Computed values

Mg2PdAu5 [Pbam, orthorhombic]
functional: r2SCAN
V/N: 17 Å3/atom